| Crystal | Functional | Remark | VBO (bottom layer − the top layer) [eV] |
|---|---|---|---|
| PbBi2Te4 on BiTeBr | r2SCAN+rVV10 with HSE06 band edges | unreliable, as it has next to no gap; this method failed a lab check: barrier for holes | -1.330 |
| HfSSe on Bi2Te2S | r2SCAN+rVV10 with HSE06 band edges | this method failed a lab check: barrier for holes | 0.557 |